First-principles data

Crystal & System & Functional & Remark & Ti-Br bond length within the adsorbate [Å] \\
\hline
TiBr4 adsorbate on Al-terminated Al3Ti(110) bearing 7.1 Br atoms nm⁻² & 1.4 nm² cell & rev-vdW-DF2 & the surface itself rearranges; the layer has a lower arrangement that the search missed; may include a further rebuilding of the surface & 2.33 \\